Bi₂Cd₂K (I4/mmm) was studied in r2SCAN+rVV10, where its ΔH_f equals -0.2 eV/atom.
MnS (P6₃/mmc) (transition: Néel) was studied in PBE force theorem, Monte Carlo, where its antiferromagnetic ordering temperature T_N (force theorem) equals 989 K. Measurements on MnS (fcc Mn sublattice, Fm-3m) find a Néel temperature of 160 K.